First-principles data

- aqueous conversion of [YF2(OH)(H2O)4] (capped octahedral, singlet) to [YF2(OH)(H2O)3] (octahedral, singlet), balanced with H2O(l): r2SCAN-D4/SMD//B3LYP-D4 with no outer waters (remark: not checked against measurements) ΔG° at 25 °C -7.9 kJ mol⁻¹
- formation of trigonal bipyramidal [MoO2F2(H2O)] (singlet) from distorted octahedral [MoO2F2(H2O)2] (singlet) in water, balanced with H2O(l): r2SCAN-D4/SMD//B3LYP-D4 with no outer waters (remark: not checked against measurements) ΔG° at 25 °C 17.0 kJ mol⁻¹